formula	symmetry	system	theory	remark	result
amorphous indium-gallium oxide (1:5 In:Ga)	-	Ga atom (bonded to 4 O; 2.68 Å from the defect) at interstitial H (charge +1; as a hydroxyl; nearest metals Ga at 2.3 Å, Ga at 2.6 Å, Ga at 2.6 Å, Ga at 2.7 Å and Ga at 2.9 Å)	r²SCAN	such values missed their lab check; a learned potential made the glass	⁷¹Ga quadrupole coupling constant (C_Q) 19.1 MHz; EFG asymmetry parameter η 0.73
uncharged aqueous species [Ca(C2H6O7P2)(H2O)5]	-	capped trigonal prismatic, singlet, ligand bound by 2 phosphoryl O, protonated at alcohol O and phosphoryl O ×2; ligand, in any protonation state: 1-hydroxyethane-1,1-diphosphonate	B3LYP-D4/C-PCM with no outer waters	-	O–H bond length of the H with the most positive partial charge 0.973 Å; zero-point vibrational energy 598.3 kJ mol⁻¹; Ca coordination number 7
amorphous In-Ga-Zn-O (In:Ga:Zn = 4:1:1)	-	O atom (neighbours Zn at 1.97 Å (which has 4 O), In at 2.09 Å (5 O), In at 2.09 Å (3 O); 3.5 Å from the defect) at an O vacancy holding one H (charge 0; as H on metal; the missing O was bonded to 1 In and 2 Ga; nearest metals In at 1.9 Å, Zn at 2.0 Å, In at 2.4 Å, In at 2.5 Å and Ga at 3.4 Å)	r²SCAN	a learned potential made the glass; the structure isn't a minimum in HSE06; this form is never the stable one in HSE06	N_s↑ − N_s↓ in the atom's PAW sphere 0.004 electrons; n_p↑ − n_p↓ within the atomic PAW sphere 0.063 electrons
Si etch reaction in which OH⁻(aq) accompanied by N(CH3)4⁺(aq) cleaves the Si-Si bond of the model cluster Si(OH)3-SiH3	-	3 extra explicit H2O, [preassociated etchant] = 1 M, associative mechanism	PBE0-D3(BJ)/SMD//B3LYP-D4	this method missed its lab check	relative Gibbs energy of the pre-reactive complex (25 °C, separated reactants as zero) -24.6 kJ mol⁻¹; Gibbs free energy of the first transition state (Si-O bond formation) relative to the separated reactants at 25 °C 33.5 kJ mol⁻¹; ΔG of the first intermediate (adduct) vs. separated reactants at 25 °C 13.2 kJ mol⁻¹; ΔG(TS2, Si–Si cleavage) vs. separated reactants at 25 °C 10.8 kJ mol⁻¹; Gibbs energy of the 2nd intermediate with respect to the infinitely separated reactants at 25 °C (bond ruptured, new group attached to the centre) -30.5 kJ mol⁻¹; G_rel of the 3rd TS (H transfer, T = 25 °C, zero at separated reactants) -23.9 kJ mol⁻¹
an isolated pair of neutral Fe and Pd atoms	-	lowest electronic state found, spin-unrestricted	scalar-relativistic MP2	less sure, as one determinant describes the pair poorly; unlike r2SCAN's	number of unpaired electrons (n_α − n_β) at r = 1.5 Å 2
cubic BAs	F-43m	interstitial F atom (F(i)), charge state -1	HSE06	-	nearest-neighbor F–As distance (4 As atoms) 2.12 Å; harmonic fluorine–arsenic stretch constant for the 4 closest arsenic atoms 3.2 eV/Å²; nearest-neighbor F–B distance (6 B atoms) 2.44 Å; harmonic fluorine–boron stretch constant for the 6 closest boron atoms 2.7 eV/Å²
zinc-blende GeSi	-	Mg atom occupying a Si lattice site (MgSi), modeled as ordered, charge state q = -2, no phonon scattering by electrons or holes	PBEsol (partly with r2SCAN force constants) + T-matrix and Boltzmann transport	the same calculation in r2SCAN missed its lab check on dopants that give free carriers; the change in the bonds probably reaches beyond the atoms calculated; the real, disordered material conducts heat much less well	defect density threshold for 10% suppression of κ_ph at room temperature 1.9e+18 per cm³; defect density threshold for 50% suppression of κ_ph at room temperature 4.6e+19 per cm³
Hf–N(CH3)2 bond cleavage, Hf(N(CH3)2)* → Hf* + N(CH3)2*, on Hf/N-terminated HfN (100)	-	-	RPBE//rev-vdW-DF2	this method puts whole depositions too far uphill; the program warned about an electronic state	reaction energy with each species adsorbed separately 0.63 eV
(0001)-oriented α-Al2O3 with a hydroxylated surface, 15.3 bridge-bonded OH per nm²	-	reaction O-H* + O-AlMe2* → (O)2AlMe* + CH4 (later ligand exchange; following O-H* + AlMe3 → O-AlMe2* + CH4; the grafted Al is bonded to one O and one OH of the surface), lateral cell area of 1.37 nm²	HSE06-D3(BJ)//r2SCAN+rVV10	r2SCAN+rVV10 missed its lab check on barriers	activation barrier 0.80 eV; reverse activation energy from the adsorbed products 1.98 eV
monoclinic MoAs2	C2/m	r²SCAN geometry, b < c < a setting	r²SCAN	-	ρ_0λ from the directionally averaged conductivity in the constant-mean-free-path approximation 26.8 ×10⁻¹⁶ Ω m²
TiNF* dissociation into TiF* and N* on the N/Ti-terminated TiN(100) surface	-	-	rev-vdW-DF2	this method puts whole depositions too far uphill	reaction energy with each species adsorbed separately 2.81 eV
aqueous cleavage of the Si-Si bond of Si(SiH3)(PH2)(OH)-SiH3 (a cluster model of silicon with phosphorus) by F⁻	-	3 additional explicit waters, etchant concentration 1 mol/L, associative mechanism, alternative to the lowest-energy path located	LC-ωPBE-D3(BJ)/SMD//B3LYP-D4	this method missed its lab check	largest free energy barrier at 25 °C measured from the reactants or any preceding minimum 91.4 kJ mol⁻¹
gaseous IF7⁺	-	doublet, in loosely held pieces, cation of: iodine heptafluoride	ωB97X-D3(BJ)	-	d_min(I–F) 1.789 Å
amorphous In-Ga-Zn oxide (In:Ga:Zn = 4:2:3)	-	O atom (neighbours Zn at 1.93 Å (which has 4 O), Zn at 2.02 Å (4 O), In at 2.06 Å (5 O)), defect-free, quenched sample 1, 1 eV broadening, energy scale calibrated to ZnO's measured peak	LAK with a full core hole on r2SCAN geometries	not checked against measurements; a learned potential made the glass	cross section at the 1st of 3 maxima in the O K-edge NEXAFS spectrum 0.99 Mb; oxygen K-edge photoabsorption cross section at peak 2 of 3 0.55 Mb; σ_peak (O K-edge XAS, peak 3 of 3) 0.42 Mb
unsupported 8-cation-layer HfO2 (112) slab cleaved from the tetragonal P42/nmc phase	-	indices referred to a 3.6 × 3.6 × 5.2 Å cell, 1 × (2 N substituting for 3 O) per 36 Å² surface cell on each side	LDA on r2SCAN+rVV10 geometries	not checked against measurements	bulk energy of the parent phase with respect to monoclinic P21/c bulk 114.6 meV per cation
wurtzite-type AlN with indium substituted on 33.3% of the cation sites	-	(0001) film, biaxial strain ε = -1%, one quasi-random cation arrangement in an Al32In16N48 cell	PBEsol	the same calculation in r2SCAN+rVV10 missed its lab check	electromechanical coupling coefficient k_t² 3.9 %
bare Cu(111)	-	reaction RuO4 → RuO4* (between the inhibitors) at a full inhibitor layer of trichloro(propyl)silane (bound by Si(nPr)Cl3 → SiC3H7Cl2* + Cl*; 2.0 per nm²), 1.48 nm² cell	r2SCAN+rVV10	not checked against measurements; the inhibitors move aside, over an unknown barrier; the top may be a constrained point on the way into the layer	E_TS relative to the separated reactants -0.43 eV; surface reaction barrier starting from the adsorbed state 0.25 eV
TaN	P-6m2	WC-type structure, in uniaxial strain normal to (0001), lateral lattice held	r²SCAN	past the first instability in r2SCAN	elastic strain energy per atom under a tensile strain of 33% 1783.0 meV atom⁻¹; elastic strain energy per atom under a tensile strain of 36% 2017.6 meV atom⁻¹; elastic strain energy per atom under a tensile strain of 39% 2247.5 meV atom⁻¹
D03 Cu3Al	-	-	r²SCAN	not checked against measurements; the lattice has imaginary phonons at 295 K in one or more functionals	S_F, summed over both spins 42.6 Å⁻²; Fermi velocity averaged over the Fermi surface 12.5 ×10⁵ m/s; density of states at the Fermi level 0.256 states/(eV atom)
BN	P63mc	I3 (T2) stacking fault on (0001)	PBEsol on r2SCAN geometries	not checked against measurements	fault energy per unit area -231 mJ/m²
amorphous In-Ga-Zn-O (In:Ga:Zn = 3:2:1)	-	O atom (bonded to 2 In and 2 Zn; 3.60 Å from the defect) at an O vacancy (charge +2; the missing O was bonded to 2 In, 1 Ga and 1 Zn; nearest metals Zn at 2.5 Å, In at 2.8 Å, Ga at 2.8 Å, In at 3.3 Å and In at 3.5 Å)	r²SCAN	not checked against measurements; a learned potential made the glass; includes a lasting rearrangement of the glass; without the cell's charged background, about 0.2 eV higher per unit of positive charge; with the core hole its sign may differ	initial-state chemical shift of the O 1s binding energy from its mean in the defect-free film 0.24 eV; initial-state oxygen 1s core-electron binding energy minus that of the same atom without the defect -0.12 eV
amorphous In-Ga-Zn-O (In:Ga:Zn = 3:1:2)	-	O atom (bonded to 1 In and 3 Zn; 2.83 Å from the defect) at interstitial H (charge -1; as a hydroxyl; nearest metals Zn at 2.3 Å, Zn at 2.5 Å, In at 2.8 Å, In at 2.8 Å and Zn at 2.9 Å)	r²SCAN	such values missed their lab check; a learned potential made the glass; it may ionize in a larger cell; metals trap two of the electrons, and in HSE06 such forms are almost never as stable as charge +1	¹⁷O C_Q 1.81 MHz; EFG asymmetry parameter η 0.56
PF3 on Ni-terminated δ-Ni2Si(100), axes b < a < c	-	-	RPBE//rev-vdW-DF2	the same calculation in rev-vdW-DF2 missed its lab check on binding energies	adsorption free energy in the harmonic approximation at 200 °C and 10 Pa 0.10 eV; adsorption free energy in the harmonic approximation at 300 °C and 10 Pa 0.35 eV; adsorption free energy in the harmonic approximation at 400 °C and 10 Pa 0.59 eV
N on O's site in amorphous Ga-Zn oxide (Ga:Zn = 2:1)	-	at an O site originally bonded to Ga at 1.84 Å, Ga at 1.86 Å, Ga at 1.89 Å	HISS	a learned potential made the glass; not checked against measurements, and a related check on crystals missed; one site in one model	reaction energy ΔE for V_O (charge 0) + ½N2 → filled site (charge -1) with E_F at the conduction band minimum (negative if favourable) -1.73 eV; reaction energy ΔE for V_O (charge +2) + ½N2 → filled site (charge -1) with E_F at the conduction band minimum (negative if favourable) -3.58 eV